Computed values

HSE06 gives a barium dopant on a lanthanum site in La2Pt3Ga4Al in P-4m2 (1-in-8 replacement) a substitution energy of 1.4 eV.
HSE06 predicts that a scandium dopant on a tantalum site in Ti6TaSiC4 in P-6m2 (1-in-4 replacement) has a substitution energy of -0.1 eV.